At the mTASK level, Au3Sn in I4/mmm shows a density of states within about 0.2 eV of the Fermi level of 0.255 states/eV per atom and a mean Fermi velocity of 10.39 10⁵ m/s.

At the HSEsol+SOC level, Zr2Te in Cmcm (-3% biaxial strain in the (010) plane) shows a density of states within about 0.2 eV of the Fermi level of 0.412 states/eV per atom.